crystal, symmetry, system, theory, remark, isotropic hyperfine parameter a for ²⁷Al [MHz], axial part b of the aluminum-27 hyperfine interaction (A∥ = A_iso + 2b) [MHz]
alpha-alumina, R3̄c, "Rhᵢ defect, charge +1, spin 1, about S6 symmetry, nucleus: Al with 6 O at 1.83 to 1.98 Å, 3.7 Å from the atom with the most spin, mean of 6 alike", PBEsol on HSE06 geometries, the isotropic part lacks core polarization, 4.63, 0.61
wurtzite AlN, P63mc, "C on N's site next to Zr on Al's site, charge -1, spin 1/2, about Cs symmetry, nucleus: Al with 1 C at 1.91 Å and 3 N at 1.91 to 1.93 Å, 3.29 Å from the atom with the most spin", DD-PBE0 on HSE06 geometries, "rough, as it's sensitive to the k-mesh; the isotropic part lacks core polarization", 26.7, 1.84